Task: estimate the r2SCAN with HSE06 band edges result for V$_{O}$ in ZnMo$_2$O$_7$ in P2$_1$ (site 2a: 0.25 0.79 0.41) (remark: From another starting structure this defect rearranged the whole cell, so a lower form exists, its energies are upper limits, and its levels may be wrong).
Answer: E(+1/+2) - E$_{VBM}$ 2.86 eV, E$_{CBM}$ - E(+1/+2) 1.99 eV, E(0/+1) - E$_{VBM}$ 3.49 eV and E$_{CBM}$ - E(0/+1) 1.36 eV

Q: What does r2SCAN+rVV10 with HSE06 band edges give for Zr$_{Y}$ in YCuTe$_2$ in P3m1 (optimal growth conditions for forming the defect)?
A: The defect formation energy at the valence band maximum (q = +1) is 0.48 eV, the defect formation energy at the valence band maximum (q = 0) is 1.17 eV, the defect formation energy at the valence band maximum (q = -1) is 2.33 eV, the defect formation energy at the valence band maximum (q = -2) is 3.70 eV and the defect formation energy at the valence band maximum (q = -3) is 5.34 eV.

Q: What does r2SCAN with HSE06 band edges give for a fluorine dopant on a sulfur site (FS) in Cu2HgSnSeS3 in Cm (Wyckoff 2a (0.89, 0, 0.77), at the chemical potential limit that most favors the defect) (remark: further charges may be stable)?
A: The defect formation energy at the valence band maximum (q = +1) is 0.61 eV, the defect formation energy at the valence band maximum (q = -1) is 1.75 eV and the defect formation energy at the valence band maximum (q = -2) is 3.30 eV.

Task: estimate the RPA+ on HSE06's orbitals result for migration of the B interstitial in tetragonal SrTiO$_3$ (triply positive) (remark: this method missed its lab check).
Answer: migration energy barrier for 3D percolation 1.91 eV

Task: estimate the HSE06 hybrid DFT result for the (20-1) surface of Cu2In2SeS3 in C2 (ending in Cu over Se, from the bulk band edges).
Answer: E$_{vac}$ − E$_{VBM}$ 5.7 eV

Task: estimate the HSE06 hybrid DFT result for Mg$_3$CdTe$_4$(100) surface in P$\bar{4}$3m (top layer half a plane of Mg, then 2 Te, from the bulk band edges).
Answer: electron affinity (EA) 4.5 eV

Task: estimate the HSE06 hybrid DFT result for Br$_{Se}$ in CaMgSe$_2$ in R$\bar{3}$m.
Answer: E(0/+1) - E$_{VBM}$ 3.33 eV and E$_{CBM}$ - E(0/+1) 0.03 eV

Q: What does r2SCAN meta-GGA give for MnN(001) surface in Pmmn (top layer Mn, then N)?
A: The isotropic surface stress f (tensile positive) is -0.4 N/m.

Q: What does r2SCAN meta-GGA give for V$_{Bi}^{0}$ in Bi$_2$W$_2$O$_9$ in Pbcn (bismuth chemical potential at its upper limit)?
A: The ΔE$_f$ without atomic relaxation is 9.01 eV and the change in net magnetic moment is 1 μ_B.

Task: estimate the r2SCAN meta-GGA result for a self-trapped hole in MgO2 in Pa-3.
Answer: energy gain of the trapped state over the delocalized state 1.03 eV, energy level above the valence band maximum 2.62 eV, lattice distortion energy 1.59 eV and hopping barrier 0.44 eV

Q: What does r2SCAN meta-GGA give for AgHg$_2$AlS$_4$(101) surface in I$\bar{4}$2m (top layer half a plane of Ag, then S)?
A: The surface relaxation Δz of the outer Ag atoms (relative to the slab center, outward positive) is -1.00 Å.

Q: What does r2SCAN+rVV10 give for the (001) surface of C10H8Br4CdN2 in P21/c (ending in H over H)?
A: The filled surface-state position with respect to the VB maximum is 0.26 eV, the depth of empty surface states below the conduction band minimum is 0.16 eV and the isotropic surface stress f (tensile positive) is 0.1 N/m.

Task: estimate the HSE06 hybrid DFT result for a chemically disordered alloy of BeSe$_{0.508}$Te$_{0.492}$ in F$\bar{4}$3m.
Answer: computed SOC-corrected band gap 2.64 eV and computed band-gap bowing 0.96 eV

Q: What does r2SCAN meta-GGA give for the dilute limit of Sr doping in L10 FePt (remark: it replaces Fe)?
A: The solution energy E$_{sol}$ at solute saturation is 3.58 eV and the ΔV is 16.6 Å³ per solute atom.

Q: What does r2SCAN meta-GGA give for Sr$_2$Bi$_2$O$_5$(100) surface in P2$_1$/m (top layer O, then Bi)?
A: The isotropic surface stress f (tensile positive) is 0.4 N/m.

Q: What does r2SCAN meta-GGA give for LaPt$_2$Si$_2$(001) surface in P4/nmm (top layer half a plane of La, then Pt and, on the other side, top layer half a plane of La, then Si)?
A: The average surface formation energy is 1.63 J/m² and the mean surface stress (f$_{xx}$ + f$_{yy}$)/2 (tension positive) is 0.6 N/m.

Q: What does r2SCAN meta-GGA give for a random alloy of V3Ge0.75Al0.25 in Pm-3n?
A: The mean magnitude of m$_s$(V) inside atomic spheres is 0.66 μ_B.

Q: What does r2SCAN+rVV10 with HSE06 band edges give for Sb vacancy in In3AlSb4 in I-42m (remark: further charges may be stable)?
A: The zero-phonon line energy E$_{ZPL}$ for capture of a hole by the defect with charge -1 is 0.44 eV, the E$_{rel}$ (h⁺ capture at q = -1) is 0.28 eV, the avg. phonon energy (h⁺ capture at q = -1) is 7 meV, the Huang–Rhys factor (lower bound) for hole capture in the -1 charge state is 41.6 and the classical hole capture barrier from the configuration coordinate diagram (initial charge -1) is 0.02 eV.

Task: estimate the r2SCAN meta-GGA result for Fe$_7$Pt(100) surface in Im$\bar{3}$m (top layer 4 Fe, then Fe$_3$Pt).
Answer: vacuum work function 3.6 eV

Task: estimate the HSE06 hybrid DFT result for the (11-1) surface of MnSe2O5 in C2/c (ending in O over Se, from the bulk band edges).
Answer: electron affinity (EA) 2.3 eV

Task: estimate the r2SCAN+rVV10 with HSE06 band edges result for H$_{i}$ in InAl$_2$Sb$_3$ in Cc.
Answer: E(-1/+1) - E$_{VBM}$ 0.54 eV and E$_{CBM}$ - E(-1/+1) 1.08 eV

Task: estimate the r2SCAN+rVV10 with HSE06 band edges result for V$_{Zn}$ in CaZn$_2$Sb$_2$ in P$\bar{3}$m1 (optimal growth conditions for forming the defect).
Answer: ΔH$_f$ (E$_F$ = E$_{VBM}$ + E$_g$/2) 0.15 eV

Q: What does HSE06 hybrid DFT give for Ti on Si's site next to interstitial F in 4H-SiC in P63mc?
A: The metastable E(0/+1) - E$_{VBM}$ is 2.42 eV, the metastable E$_{CBM}$ - E(0/+1) is 0.72 eV, the metastable E(-1/0) - E$_{VBM}$ is 0.09 eV and the metastable E$_{CBM}$ - E(-1/0) is 3.05 eV.

Q: What does r2SCAN meta-GGA give for a self-trapped hole (STH) in Wadsley–Roth Nb$_9$O$_{21}$(PO$_4$) in I$\bar{4}$ (remark: By its imaginary polar vibration the perfect crystal would distort at 0 K, and these numbers are for the undistorted form)?
A: The energy gain of the trapped state over the delocalized state is 0.69 eV, the energy level above the valence band maximum is 2.01 eV and the lattice distortion energy is 1.32 eV.